Ga4P2AsSb (space group P2221), Si substituting for As, 1 in 4; DFT (LDA) (remark: doubtful: it includes the strain energy of another functional's geometry); substitutional energy: 1.23 eV
Ir2PdSn4 intermetallic (space group R-3m), Zn dopant on a Sn site (6-fold site), 1 in every 16 substituted; optB88-vdW (remark: doubtful: it includes the strain energy of another functional's geometry); substitutional energy: 0.50 eV
hexagonal β-CuCNS, Ga dopant on a Cu site, 1 in every 8 substituted; optB86b-vdW (remark: doubtful: it includes the strain energy of another functional's geometry); substitutional energy: 0.65 eV
chalcopyrite copper gallium disulfide, Ge dopant on a S site, 1 in every 16 substituted; DFT-HSE06 (remark: doubtful: it includes the strain energy of another functional's geometry); substitutional energy: 3.21 eV
Mg2ZnO3 (magnesium zinc oxide) (space group P42/mmc), Cd dopant on a Zn site, 1 in every 8 substituted; DFT-HSE06 (remark: doubtful: it includes the strain energy of another functional's geometry); substitutional energy: 1.21 eV
Ag3Cu intermetallic (space group P-6m2), Pt dopant on a Cu site, 1 in every 9 substituted; DFT-HSE06 (remark: doubtful); substitutional energy: -0.71 eV
Rb2TeO2F4 (space group I4/m), Cs dopant on a Rb site, 1 in every 8 substituted; AM05 (remark: doubtful: it includes the strain energy of another functional's geometry); substitutional energy: -0.03 eV
TiNb4C4 (space group I4/m), Si substituting for C, 1 in 16; r²SCAN+D3(BJ)-ATM; substitutional energy: 3.29 eV
GaSn2Sb (gallium tin antimonide) (space group I-42d), Cd dopant on a Ga site, 1 in every 8 substituted; DFT-HSE06 (remark: doubtful: it includes the strain energy of another functional's geometry); substitutional energy: 0.83 eV
TiNbCo4Ag2 intermetallic (space group P-4m2), W dopant on a Nb site, 1 in every 4 substituted; DFT-PBEsol; substitutional energy: 0.91 eV
PtAgCu8Al2 intermetallic (space group P1), Li dopant on an Ag site, 1 in every 4 substituted; DFT-r2SCAN; substitutional energy: -0.60 eV
Zn3Al intermetallic (space group P4/mmm), Ag dopant on a Zn site (next to 4 Al and 8 Zn), 1 in every 24 substituted; DFT (LDA) (remark: doubtful: it includes the strain energy of another functional's geometry); substitutional energy: -0.26 eV
orthorhombic lanthanum scandate (space group Pnma), Hf dopant on a Sc site, 1 in every 8 substituted; DFT-HSE06; substitutional energy: 2.44 eV
La2Rh3PdSn2 intermetallic (space group P3m1), Al dopant on a Sn site (next to 3 Pd and 3 Rh), 1 in every 8 substituted; MACE-MPA-0 (machine-learned potential); substitutional energy: -0.15 eV
Ga5Al2Sb7 (gallium aluminum antimonide) (space group I-4m2), As dopant on a Sb site (site 4 of 4), 1 in every 14 substituted; N12 (remark: doubtful: it includes the strain energy of another functional's geometry); substitutional energy: -0.22 eV
Cd6S5Se (space group R3), In substituting for Cd (site 1 of 4), 1 in 12; MACE-MPA-0 (machine-learned potential); substitutional energy: 0.46 eV
La2PtPdP2 (lanthanum platinum palladium phosphide) (space group P-6m2), As dopant on a P site (next to 3 Pd), 1 in every 8 substituted; DFT-r2SCAN; substitutional energy: 0.17 eV
Mo3B2 (molybdenum boride) (space group P4/mbm), Al dopant on a Mo site (6-fold site), 1 in every 18 substituted; DFT-PBEsol; substitutional energy: 0.96 eV
Mg2Cd3Se2Te3 (space group Cm), Bi dopant on a Te site (site 2 of 3), 1 in every 9 substituted; DFT-PBEsol (remark: doubtful); substitutional energy: 1.98 eV
8H-zinc sulphide (space group P63mc), Bi dopant on a S site (site 1 of 4), 1 in every 32 substituted; MS1 (remark: doubtful: it includes the strain energy of another functional's geometry); substitutional energy: 3.62 eV
BaWN3 (barium tungsten nitride) (space group P1), S dopant on a N site (site 5 of 6), 1 in every 18 substituted; vdW-DF3-opt1 (remark: doubtful: it includes the strain energy of another functional's geometry); substitutional energy: 0.34 eV
Ru2IrCuAl2 intermetallic (space group P4/mmm), Au dopant on a Ru site, 1 in every 8 substituted; DFT-PBEsol (remark: doubtful); substitutional energy: -0.41 eV
hexagonal gallium(III) phosphide, Zn dopant on a Ga site, 1 in every 18 substituted; DFT-r2SCAN; substitutional energy: 1.01 eV
gamma-Ba4Ta2O9 (space group P63/m), P dopant on an O site (4-fold site), 1 in every 18 substituted; vdW-DF2 (remark: doubtful: it includes the strain energy of another functional's geometry); substitutional energy: 5.54 eV
Sc3NiZn2 intermetallic (space group C2/m), Pt dopant on a Ni site, 1 in every 4 substituted; DFT-HSE06; substitutional energy: -2.07 eV
InGa5S6 (space group P3m1), Ge substituting for In, 1 in 4; HSE06+D3(BJ) (remark: doubtful: it includes the strain energy of another functional's geometry); substitutional energy: 1.74 eV
NbMo3S3Se5 (space group Cm), Cl dopant on a S site (next to 2 Mo and 1 Nb), 1 in every 6 substituted; rVV10 (remark: doubtful: it relaxed to a cell whose proportions differ from the given one's by over 8%); substitutional energy: -0.35 eV
Hf2Fe2Zn intermetallic (space group P4/mbm), Mn dopant on a Fe site, 1 in every 12 substituted; DFT-PBEsol; substitutional energy: 0.20 eV
Lu3TlC (space group Pm-3m), Sr substituting for Lu, 1 in 24; DFT-PBEsol; substitutional energy: 1.93 eV
CsCl-type PdIn, Ta dopant on an In site, 1 in every 16 substituted; r²SCAN+SOC (remark: doubtful: it includes the strain energy of another functional's geometry); substitutional energy: 1.32 eV
Mg2MnO3 (magnesium manganese oxide) (space group Immm), Au dopant on a Mn site, 1 in every 6 substituted; r²SCAN+rVV10; substitutional energy: 4.92 eV
Ta2GaC MAX phase, Ge dopant on a Ga site, 1 in every 8 substituted; optB88-vdW (remark: doubtful: it includes the strain energy of another functional's geometry); substitutional energy: 0.34 eV